Computed values

When tetragonal FePt6In (P4/mmm, No. 123) is calculated with PET-OMat-S (machine-learned potential), the compression modulus is 198 GPa. We ran DFT (r2SCAN) on hexagonal Zr4PbCdC2 (P-6m2, No. 187) and found that its volume per atom is 18.5 Å³/atom. We ran DFT (r2SCAN) on cubic BaSrSnBiO6 (F-43m, No. 216) and found that its ΔE_f is -2.19 eV atom⁻¹. We ran DFT-PBEsol on rhombohedral MgTi3Fe8 (R3m, No. 160) (remark: doubtful) and found that its volume per atom is 12.3 Å³/atom.